With PBEsol ΔSCF on r2SCAN+rVV10 geometries, we obtain for a surface Ti atom (bonded to 4 O, and to O of the adsorbate; 1.5 Å below the adsorbate-free surface's top heavy atom) beside the adsorbed product of the step OH* + tBuOH → OtBu* + H2O on hydroxyl-covered anatase TiO₂(001) with a terminal OH density of 4.7 × 10¹⁴ cm⁻² (at a coverage of 0.78/nm²) (remark: the real surface's full reconstruction is left out; its calibration, in a metal, may not carry over; the product may have lower forms; less sure for a transition metal in a compound) a binding energy Eb of the titanium 2p3/2 level with respect to the vacuum level of the surface without adsorbates (calibrated to one measured line) of 462.72 eV.